anti-Ruddlesden-Popper Ca4Sb2O (space group I4/mmm) by PBE+D3 → computed lowest direct band-gap energy E_dir 1.163 eV